Computed values

Compound  Space group  Case  Functional  Computed band gap [eV]  expt.
ordered Sc0.5Al0.5N  P-4m2, no. 115  -  B3LYP  3.92  -
BaPdO3  P6_3mc, no. 186  +2.4% uniaxial strain along [11-20], other dimensions held  r2SCAN+D3(BJ)-ATM+SOC  1.93  -
BeCd3Se4  I-42m, no. 121  on the lattice of BeZn3Se4  HSE06  2.52  -
Hf2IrPd  I4/mmm  -  vdW-DF-cx  0.00  -
Pb4At5I3  Cm, no. 8  -  HSE06  2.38  -
Li3Cl2At  Imm2, no. 44  +1.2% biaxial strain in the (001) plane  MN15-L  3.29  -
CaGeTe2  Pm  -  HSE06  1.28  -
YCoAl5  P4/mmm, no. 123  -  r2SCAN+rVV10  0.00  -
HfSeTe  P3m1, no. 156  +2.4% uniaxial strain along [11-20]  HSE06+D3(BJ)  0.00  -
BiTlF6  R-3, no. 148  -  HSE06  3.51  -
Pd7In  I4/mmm, no. 139  -  rev-vdW-DF2  0.00  -
InB2N2P  I-4m2, no. 119  -  mBJ  0.96  -
magnesium metasilicate ilmenite  -  +4.5% uniaxial strain along [0001]  r2SCAN+D4  6.61  unstrained MgSiO3 (enstatite, Pbca): band gap = 8.8 eV (300 K, normal-incidence specular reflectance)
BaMnFeP2  I-4m2, no. 119  -  HSE06  0.00  -
XA-type Fe2CoSi  -  +1.5% biaxial strain in the (001) plane  PBEsol  0.00  -
Mg2YSi2  P4/mmm, no. 123  -1.6% biaxial strain in the (001) plane  HSEsol  0.00  -